| compound | system | functional | Sc–N separation [angstrom] | distance from central Sc to ligand O [angstrom] | θ_N-Sc-O [degrees] | O–Sc–O angle [degrees] |
|---|---|---|---|---|---|---|
| gaseous Sc(NH2)(OEt)2⁻ | doublet, anion of: amidodiethoxoscandium | ωB97X-D3(BJ) | 2.048 | 1.920 | 112 | 117 |